## GaIn2AsSb2 in P3m1, +1.5% biaxial strain in (0001), no Poisson relaxation
SG4 results
strain-induced change in total energy: 4.619 meV/atom
mean biaxial stress (tension positive): 1.635 GPa